C20H26O16Zn2 (P-1) / r²SCAN+rVV10 / bulk modulus B0 30 GPa
ordered Hf₀.₅Ti₀.₅Ir (P4/mmm) / DFT (r2SCAN) / bulk modulus B0 231 GPa
C₆H₁₈N₂O₁₀Te₂V₂ (P2₁/c) / r²SCAN+U+rVV10 / bulk modulus B0 27 GPa
LaAuTe (P4/nmm) / r²SCAN+rVV10 / bulk modulus B0 64 GPa
K3FeSe3 (P21/c) / r²SCAN+rVV10 / bulk modulus B0 20 GPa
LaPt₂CuGa (I4̄m2) / DFT (r2SCAN) / bulk modulus B0 126 GPa
Ni₃Pd₂ (R3̄m) / DFT (r2SCAN) / bulk modulus B0 187 GPa
CaLaON (P4/mmm) / DFT (r2SCAN) / bulk modulus B0 121 GPa
hexagonal antiperovskite Ba₃BiN / r²SCAN+rVV10 / bulk modulus B0 29 GPa
Rb₂FeI₄ (P2₁) / r²SCAN+U+rVV10 / bulk modulus B0 11 GPa
Pt2HfIn (P63/mmc) / DFT (r2SCAN) / bulk modulus B0 184 GPa
Cu3In3O8 (P21/c) / DFT (r2SCAN) / bulk modulus B0 147 GPa